With HSE06, we obtain for Nb2VMn3 (P6_3/mmc) (parallel spin configuration) an electronic DOS in a window of about ±0.4 eV centered on the Fermi energy of 0.620 states/eV per atom and a DOS spin polarization near E_F of 24.71 %.
Calculations on CSe2 (P4_2/mnm) (external pressure of 2 GPa) with HSE06 yield a theoretical band gap of 2.2 eV.
Calculations on Li2SnGeS4 (Cm) with HSE06+BSE yield a BSE refractive index at 589 nm of 3.138.
Calculations on LaRu3Ni2 (P6/mmm) with BLYP (remark: doubtful: it includes the strain energy of another functional's geometry) yield an E_form of -0.1 eV per atom.
Calculations on Zr2VCr2N5 (R3m) with SevenNet-l3i5 (machine-learned potential) yield a V/N of 10 Å^3/atom.
With LDA, we obtain for CoPt7Si2 (I4/mmm) a net magnetic moment μ of 0.3 Bohr magnetons per atom.
Calculations on Pb2MgSbP (Cmc21) with HSE06 yield a V/N of 28 Å^3/atom.
With r2SCAN, we obtain for CsSrSb (P6_3/mmc) a m_e* of 0.38 mₑ.
Calculations on Li2Lu2Pd2SnSi (R3m) with PBEsol (remark: doubtful) yield an average high-frequency dielectric constant of 20.82 and a directionally averaged long-wavelength refractive index of 4.563.
With r2SCAN, we obtain for Sr2LuAsO6 (C2/m) (constrained to the Sr2LuSbO6 lattice) a θ_D from elastic constants of 436.1 K.
Calculations on RbNaRhF6 (P312) with SevenNet-0 (machine-learned potential) yield a bulk modulus of 20 GPa.
With r2SCAN, we obtain for CoPt7 (Fm-3m) ((001)-plane biaxial strain: +2%, cell clamped out of plane) (remark: doubtful) an electronic DOS in a window of about ±0.2 eV centered on the Fermi energy of 0.989 states/eV per atom.